DFT results

orthorhombic TiSi (Pnma, orthorhombic), He at a vacancy trap on the Si sublattice, 3-fold Ti-coordinated He, E_f(V_Si) included, relative to He(g) and removed Si in its elemental phase
functional: PBEsol on rescaled r2SCAN geometries
remark: not checked against measurements
energy of solution ΔE_sol (ZPE not included): 3.92 eV
ΔE_sol (with r2SCAN ZPE correction): 4.00 eV

clean (0001) surface of Co, reaction BH3 → BH2* + H* (dissociative adsorption), surface cell area 0.84 nm²
functional: r2SCAN+rVV10
remark: this method missed its lab check on barriers
energy barrier measured from the adsorbed state: 0.29 eV
transition-state energy relative to the separated reactants: -2.12 eV
barrier for the reverse reaction: 0.22 eV

single Co adatom on Sb-substituted Cu(111) (Sb in 1/4 of the top layer)
functional: transition-state theory on PBEsol with r2SCAN+rVV10's prefactor
remark: not checked against measurements; the added element's arrangement is assumed; the prefactor is assumed, and may be tenfold off
exchange frequency per pathway with a surface atom at 25 °C: 26 s⁻¹
exchange frequency per pathway with a surface atom at 100 °C: 4100 s⁻¹
exchange frequency per pathway with a surface atom at 250 °C: 1.3e+06 s⁻¹
exchange frequency per pathway with a surface atom at 400 °C: 3.2e+07 s⁻¹

wurtzite AlN (P63mc, hexagonal), Ti on the Al site next to Zr on the Al site, charge -1, spin 1/2, about Cs symmetry, nucleus: Ti with 4 N at 2.01 to 2.09 Å, part of the defect, 2.66 Å from the atom with the most spin
functional: PBEsol on HSE06 geometries
remark: the ground state is unsure
net spin within the atom's Voronoi cell: 0.275 electrons

amorphous indium-zinc oxide (1:1 In:Zn), O atom (bonded to 2 In and 2 Zn at 1.92 to 2.27 Å) (the higher in coupling of 2 such), sample 7, generated by quenching, no defect introduced
functional: r2SCAN meta-GGA
remark: such values missed their lab check; a learned potential made the glass
electric quadrupole coupling constant C_Q of the O-17 nucleus: 2.05 MHz
quadrupolar asymmetry parameter η_Q: 0.10

Si vacancy with added 3 H near the interface of HfO2/SiO2 on Si0.75Ge0.25(001) strained to Si, 3.1 Å below interface 1 on the Si0.75Ge0.25 side, top SiO2/Si0.75Ge0.25(001) interface
functional: HSE06 hybrid DFT
remark: one site in one model; not checked against measurements
binding energy against dissociation into 3 free H atoms (positive = bound), with charge +1 conserved: 9.44 eV
binding energy against dissociation into 3 free H atoms (positive = bound), with charge 0 conserved: 9.30 eV
energy to remove 3 H atoms to the free-atom limit, Fermi level at the top of the Si0.75Ge0.25 valence band: 9.34 eV

alpha-Al2O3 (R-3c), Ge on Al's site next to Hf on Al's site, charge +1, spin 1/2, about C3 symmetry, nucleus: Ge with 3 O at 1.83 Å, part of the defect and with the most spin
functional: PBEsol on HSE06 geometries
remark: this charge is never the stable one
⁷³Ge NQCC (eQV_zz/h): 6.74 MHz
net spin within the atom's Voronoi cell: 0.365 electrons

Cl-covered Ge(001)-2×1, neutral Pb atom on Ge's site, 1.28 nm² cell
functional: HSE06-D3(BJ)//r2SCAN+rVV10
remark: r2SCAN+rVV10 missed its lab check
E_seg(9→1), top layer, negative = favourable: -0.10 eV
segregation energy from layer 9 to layer 2, negative if favorable: -0.11 eV
energy of the atom in the third layer between the dimer rows relative to the ninth layer: -0.21 eV
E_seg, 9th → 3rd layer, under a dimer row (negative if favorable): 0.07 eV
ΔE(9→4) between dimer rows, negative when favorable: -0.16 eV
ΔE_seg (L9 → L4, sub-dimer-row site), <0 favourable: 0.13 eV

an O vacancy holding one H in amorphous Ga-Zn oxide (Ga:Zn = 1:5), 21 sampled sites that can trap electrons, Fermi level at the conduction band minimum
functional: DD-PBE0
remark: a learned potential made the glass; not checked against measurements
proportion of sites with equilibrium charge state -1: 19 %

α-cristobalite SiO2(101) with 4.9 single silanols per nm², band of the O-H stretch of hydrogen-bonded OH bonded to Si (the 2nd highest in wavenumber of 3 such; one mode per cell) at the reacting site after the step O-H* + Si(nPr)(OMe)3 → O-Si(OMe)3* + C3H8, 1.6 nm² cell
functional: DFT (PBEsol)
remark: not checked against measurements; the product may have lower forms
IR intensity per cell with the field normal to the surface: 200 km/mol

Al2O3 on GaN(0001), O vacancy with added 2 H (charge +2; 0.9 Å into the amorphous Al2O3 from the interface at the Ga face (0001) of GaN; nearest its centre are H at 1.0 Å, H at 1.8 Å and Al at 1.8 Å) in a stack
functional: PBEsol on HSE06 geometries
remark: atoms' shifts narrowly missed their lab check; one small model of the interface; the glass has partly ordered
defect-induced N 1s core-level binding-energy shift without final-state effects, for an individual atom 3.4 Å from the defect centre: 0.59 eV
defect-induced Al 2p core-level binding-energy shift without final-state effects, for an individual atom 3.7 Å from the defect centre: 1.03 eV
defect-induced Al 2p core-level binding-energy shift without final-state effects, for an individual atom 3.8 Å from the defect centre: 1.07 eV
defect-induced N 1s core-level binding-energy shift without final-state effects, for an individual atom 3.8 Å from the defect centre: 0.50 eV
defect-induced Al 2p core-level binding-energy shift without final-state effects, for an individual atom 4.0 Å from the defect centre: 0.84 eV
defect-induced O 1s core-level binding-energy shift without final-state effects, for an individual atom 4.1 Å from the defect centre: 0.77 eV

cubic BN (F-43m, cubic), Zn on the B site, spin state with total moment 1 μB for defect charge 0 and 0 μB for defect charge -1
functional: HISS + one-dimensional multiphonon theory with HSE06 coupling
remark: from an extrapolated curve; near or past the s-wave limit, so it only shows fast capture; such values missed their lab check badly, and real capture can be far faster
σ_p(T = 300 K) for direct multiphonon capture of a hole at a defect of charge -1: 2.8e-14 cm²